compound, system, functional, remark, oxygen-17 quadrupolar coupling C_Q [MHz]
InGaZnO₄ in the amorphous phase, "O atom (bonded to 2 Ga and 1 Zn at 1.82 to 1.98 Å), melt-quench model no. 2, without defects", HSE06 on r2SCAN geometries, such values missed their lab check; a learned potential made the glass, 4.92